Calculated properties

Compound  Symmetry  Case  Method  Net spin on the atom (in its Voronoi cell) [electrons]  Net s spin on the atom (in its PAW sphere) [electrons]  Net p spin on the atom (in its PAW sphere) [electrons]  Net d spin on the atom (in its PAW sphere) [electrons]
diamond cubic Si  Fd-3m  Au on Si's site next to interstitial O, charge 0, spin 1/2, about Cs symmetry, nucleus: Au with 4 Si at 2.37 to 2.43 Å, part of the defect, 2.42 Å from the atom with the most spin  HSE06  0.169  -0.005  0.086  0.030